First-principles data

| crystal | space group | system | method | remark | result | measured |
|---|---|---|---|---|---|---|
| NaLaHf2O6 | Imm2, orthorhombic | - | DFT-PBEsol | - | volumetric mass density 7.769 g/cc; mean nearest-neighbour distance 2.128 Å; lattice parameter a 5.750 Å; unit-cell parameter b 8.016 Å; lattice constant c 5.703 Å; average distance d_avg from Hf to the 6 nearest atoms 2.075 Å | - |
| zinc blende InN(110) | - | 5.4 Å thin film | revTPSS | - | E_vac − E_VBM 5.2 eV | - |
| HfPtSi2 | Pmc21, orthorhombic | - | MACE-MPA-0 (machine-learned potential) | doubtful: it relaxed to a cell whose proportions differ from the given one's by over 8% | average volume per atom 17 Å³ per atom | - |
| Sc2TiSiO7 | Cm | - | PW91 | doubtful | electron effective mass 3.23 m_e | - |
| Y2O3 | - | (0001)-oriented slab, ca. 10 Å thick, outermost yttrium exchanged for gallium | WC | - | E_vac − E_VBM 6.5 eV | - |
| ordered Cs0.5Rb0.5Cl0.5I0.5(11-20) | R3m, rhombohedral | 5.1 Å thin film | DFT-HSE06 | - | theoretical direct band gap 4.665 eV | - |
| BC8 Ge(110) | - | H-capped slab of thickness 7.5 Å | DFT-PBE | - | EA 4.0 eV | - |
| ordered Si0.5Ge0.5 | P1, triclinic | - | DFT-r2SCAN | - | lattice parameter a 3.920 Å; unit-cell parameter b 5.545 Å; lattice constant c 10.37 Å | - |
| ordered W0.5Mo0.5S0.25Se1.75 | P3m1, trigonal | Bi_W (site 2 of 2), 1/6 substitution | TPSS | - | theoretical ε(lowest unoccupied) − ε(highest occupied) 0.000 eV | - |
| ZrSi5N8 | I-4, tetragonal | vanadium substitutional on silicon (site 1 of 2), 1/10 substitution | DFT-PBE | - | substitution energy E_sub 1.0 eV | - |
| InAlN2 | R-3m | (11-20) surface, 4.6 Å film | DFT-PBEsol | - | work function Φ 4.5 eV | - |
| lautite (CuAsS) | Pnma | (100) surface, 22.3 Å film | DFT-r2SCAN | - | EA 4.2 eV | - |
| wurtzite MgTe | P63mc | (11-20) surface, 13.8 Å film | DFT-r2SCAN | - | theoretical direct band gap 3.281 eV | bulk MgTe (β, wurtzite, P63mc): band gap 3.49 eV (direct) |
| Sb2S3 | R-3m, rhombohedral | free-standing 2D crystal, 3 layers thick | PBE+D3(BJ) | doubtful | orientationally averaged effective hole mass (harmonic average) 1.656 m_e | - |
| Ta | Im-3m | (110) surface, 13.9 Å film | r²SCAN+rVV10 | doubtful: it includes the strain energy of another functional's geometry | specific surface energy 2.8 J m⁻² | Ta (bcc, Im-3m): mean surface energy 2.8 J/m² |
| Ga2AlP3 | Imm2, orthorhombic | - | PBE+D3 | - | theoretical E_gap 1.7 eV | - |